First-principles data

When CN$_{3}$Zr$_{4}$ (Amm2) (with the lattice vectors of Nb$_{4}$CN$_{3}$) is calculated with DFT-PBEsol, the λ$_{ep}$ is 0.691 and the conduction-electron mean free path at room temperature is 3.131 nm.

We ran DFT-PBEsol on Zr4GaSnN2 (P-6m2) and found that its lowest ω$_{opt}$(Γ) (< 0 if imaginary) is 73.37 cm-1, its ρ$_{ph}$(300 K) in the ab plane is 22.65 uOhm cm, its ρ$_{ph}$(300 K) along c is 59.56 uOhm cm, its λ$_{ep}$ is 0.493 and its conduction-electron mean free path at room temperature is 5.545 nm.

When intermetallic Zr$_{4}$AgGa (I422) is calculated with MS-PBEl, the average DOS within approximately ±0.2 eV of the Fermi level is 1.113 states/eV per atom.

When Ga$_{4}$GeSb$_{2}$Te (I-42m) is calculated with DFT (LDA), the cell volume per atom is 27 Å^3/atom.

When Cd3Hg2S5 (R3m) is calculated with DFT-PBEsol, the formation energy from the elements is -0.5 eV atom⁻¹.

We ran vdW-DF3-opt1 on gallium aluminum nitride (Ga$_{2}$AlN$_{3}$) (P3m1) and found that its cell volume per atom is 11 Å^3/atom.

We ran hybrid DFT (HSE06) on TaWMoP3 (Cm) and found that its average DOS within approximately ±0.2 eV of the Fermi level is 0.417 states/eV per atom.

We ran hybrid DFT (HSE06) on GeO$_{5}$Sc$_{2}$ (Cmc2$_{1}$) (with the lattice vectors of Sc$_{2}$SiO$_{5}$) (remark: without LO-TO splitting) and found that its highest phonon wavenumber at q = 0 (without LO–TO splitting) is 944 cm-1.